| Compound | Symmetry | System | Theory | Remark | Result |
|---|---|---|---|---|---|
| RhPt2Sn | P4/mmm | - | PET-OMat-S (machine-learned potential) | without LO-TO splitting | top zone-centre optical mode 184 cm⁻¹ |
| Al2SSeTe | Cc | - | HSE06 hybrid DFT | - | lowest ω_opt(Γ) (< 0 if imaginary) 51.76 cm⁻¹ |
| GaIn2K3O6 | C2/m | - | r2SCAN meta-GGA | doubtful | hole conductivity effective mass (directional harmonic mean) 1.767 m0 |
| AlInN2 | P3m1 | at 4 GPa | OFR2 | - | mean atomic volume 12.6 A^3/atom |
| MgWS4 | P2/c | -3% biaxial strain in the (100) plane | HSE06 hybrid DFT | - | mean atomic volume 19.8 A^3/atom |
| Ca3OSi | Imma | -2.4% uniaxial strain along [010] | r2SCAN meta-GGA | without LO-TO splitting | top zone-centre optical mode 438 cm⁻¹ |
| AlGeSbSe | P3m1 | - | BEEF-vdW | - | calculated E_gap 0.62 eV |
| Rh3W | Pm-3m | - | DFT (PBEsol) | - | formation energy per atom -0.25 eV atom⁻¹ |